Calculated properties

Calculations on the band of the antisymmetric deformation of CH3 bonded to Si (mixed with the umbrella of CH3 bonded to N; antisymmetric deformation of CH3 bonded to N; 5 modes per cell) at the reacting site after the step SiMe2(NMe2)2 → SiMe2(NMe2)* + NMe2* on α-Al2O3(0001) surface without adsorbates (1.4 nm² cell) with DFT-PBEsol (remark: such values missed their lab check in r2SCAN+rVV10; other bonds also changed, which the equation doesn't show; the product may have lower forms) yield an intensity-weighted mean harmonic frequency of 1383 1/cm.

With HSE06 at r2SCAN's lattice, we obtain for an yttrium-on-zirconium substitution complexed with a carbon-on-oxygen substitution (Y(Zr)–C(O)) in monoclinic zirconia (space group P21/c) (charge -1, at a 4-fold site of O, C1 symmetry, local vibrational mode: the only one, an asymmetric Zr-C-Zr stretch) (remark: its lab check passed, but had no case like this; may lie within the host's longitudinal optical band) a harmonic frequency of 838 1/cm.

With r2SCAN+rVV10, we obtain for the band of the antisymmetric Si-C stretch of CH3 bonded to Si (mixed with the rock of CH3 bonded to Si; the higher in wavenumber of 2 such; one mode per cell) at the reacting site after the step SiMe3Cl → SiMe3* + Cl* on unpassivated Si(100) reconstructed into asymmetric dimers with p(2×2) periodicity (1.2 nm² cell) (remark: the product may have lower forms) a harmonic vibrational frequency of 744 1/cm.

Calculations on the band of the Si-O stretch of OH bonded to Si (mixed with the motion of the slab's own bonds; 2 modes per cell) at the reacting site before the step O-HfBr3* + NH3 → O-HfBr2(NH2)* + HBr (earlier: HfBr4 binds at O-H and loses Br as HBr) on hydroxylated α-cristobalite SiO2(101) (single silanols, 4.9 OH/nm²) (1.6 nm² cell) with r2SCAN+rVV10 (remark: such values missed their lab check in r2SCAN+rVV10) yield an intensity-weighted mean harmonic frequency of 979 1/cm and a harmonic wavenumber with deuterium substituted for hydrogen of 955 1/cm.

Calculations on the band of the Si-C stretch of CH3 bonded to Si (one mode per cell) at the reacting site after the step SiHMe3 → SiMe3* + H* on bare Mo(110) (1.1 nm² cell) with rev-vdW-DF2 (remark: such values missed their lab check in r2SCAN+rVV10; the product may have lower forms) yield a harmonic vibrational frequency of 644 1/cm.

With DFT (r2SCAN), we obtain for B on Ga's site next to interstitial N in wurtzite GaN (space group P63mc) (charge +3, Cs symmetry, local vibrational mode: the 8th highest of 13, mostly of atoms other than the defect's N and B, in a phonon gap) (remark: its lab check passed, but had no case like this) a harmonic frequency of 512 1/cm, a mode wavenumber in the harmonic approximation (defect B as B-10 rather than B-11) of 514 1/cm and a harmonic LVM frequency for ¹⁵N instead of ¹⁴N at one nitrogen located 1.46 Å from the defect boron of 503 1/cm.

Calculations on Ge on Y's site next to interstitial O in cubic Y2O3 (space group Ia-3) (charge +2, C1 symmetry, further mode above the host's phonon bands: the only one, largest on an O with 1 Ge, 3 Y and 2 O as neighbours) with DFT (r2SCAN) yield a harmonic frequency of 683 1/cm.

Calculations on a silicon-on-gallium substitution complexed with an aluminum-on-gallium substitution (Si(Ga)–Al(Ga)) in monoclinic gallium oxide (charge +1, at a 6-fold site of Ga and a 4-fold site of Ga, Cs symmetry, local vibrational mode: the 3rd highest of 4) with HSE06 at r2SCAN's lattice (remark: its lab check passed, but had no case like this) yield a harmonic frequency of 865 1/cm.

Calculations on interstitial hydrogen complexed with a rhenium-on-molybdenum substitution (H(i)–Re(Mo)) in molybdenite (molybdenum disulfide) (space group P63/mmc) (2H polytype, at the measured lattice, charge 0, Cs symmetry, local vibrational mode: the 3rd highest of 3, a bend or wag of H across its bond to S) with RPBE yield a harmonic frequency of 686 1/cm.

With r2SCAN+rVV10, we obtain for the band of the O-H stretch of OH bonded to two Hf (2 modes per cell) at the reacting site before the step O-H* + HfCp2Cl2 → O-Hf(C5H5)2Cl* + HCl on hydroxylated m-HfO2(-111) with 2.3 terminal and 2.3 bridging OH groups per nm² (1.3 nm² cell) (remark: such values missed their lab check in r2SCAN+rVV10; other bonds also changed, which the equation doesn't show) an intensity-weighted mean harmonic frequency of 3761 1/cm, an anharmonic frequency (Morse estimate) of 3574 1/cm and a harmonic wavenumber with deuterium substituted for hydrogen of 2736 1/cm.

With r2SCAN+rVV10, we obtain for the band of the N-H stretch of weakly hydrogen-bonded NH2 bonded to Hf and Si (the lower in wavenumber of 2 such; one mode per cell) at the reacting site after the step N-H* + HfI4 → N-HfI3* + HI on β-Si3N4(0001) surface terminated with 6.0 NH2 and 6.0 NH per nm² (1.5 nm² cell) (remark: such values missed their lab check in r2SCAN+rVV10; the product may have lower forms) a harmonic vibrational frequency of 3275 1/cm and a harmonic wavenumber with deuterium substituted for hydrogen of 2382 1/cm.

With rev-vdW-DF2, we obtain for the band of the bend of OH bonded to two Zn (one mode per cell) at the reacting site after the step O-H* + TiCl4 → O-TiCl3* + HCl on OH-terminated amorphous InGaZnO4 (6.9 OH nm⁻²) (1.2 nm² cell) (remark: such values missed their lab check in r2SCAN+rVV10; one small patch, and a learned potential made the glass; the product may have lower forms) a harmonic vibrational frequency of 787 1/cm.

Calculations on a gallium-on-indium substitution complexed with a carbon-on-oxygen substitution (Ga(In)–C(O)) in cubic indium oxide (charge +2, C1 symmetry, local vibrational mode: the highest of 3 found about its light atoms, an asymmetric O-C-O stretch) with HSE06 at r2SCAN's lattice (remark: its lab check passed, but had no case like this) yield a harmonic frequency of 1490 1/cm.

With DFT (r2SCAN), we obtain for interstitial P in zinc-blende InP (space group F-43m) (charge 0, Cs symmetry, further mode above the host's phonon bands: the 3rd highest of 3, largest on a P with 4 In as neighbours) a harmonic frequency of 350 1/cm.

With DFT (r2SCAN), we obtain for a nitrogen self-interstitial complexed with a boron-on-aluminum substitution (N(i)–B(Al)) in wurtzite aluminum nitride (space group P63mc) (charge +2, Cs symmetry, local vibrational mode: the 3rd highest of 5) a harmonic frequency of 973 1/cm, a mode wavenumber in the harmonic approximation (defect B as B-10 rather than B-11) of 985 1/cm and a harmonic vibrational frequency with the defect's ¹⁴N replaced by ¹⁵N of 968 1/cm.

Calculations on interstitial hydrogen complexed with an oxygen-on-arsenic substitution (H(i)–O(As)) in zinc blende aluminum arsenide (space group F-43m) (charge +2, Cs symmetry, local vibrational mode: the highest of 7, mainly a stretch of O-H) with RPBE at r2SCAN's lattice yield a vibrational wavenumber in the harmonic approximation using a cell with 64 sites and a single k point of 3406 1/cm.